DFT results

At the r2SCAN level, hexagonal barium vanadium oxide (BaV$_{6}$O$_{11}$) (P6$_{3}$/mmc) shows an a of 5.802 Å and a unit-cell parameter c of 13.227 Å.

According to HSE06+D3, trirutile NiTa$_{2}$O$_{6}$ (remark: D3 may have made this false; in its own antiferromagnetic order) has a net magnetization of 0.00 μB per atom.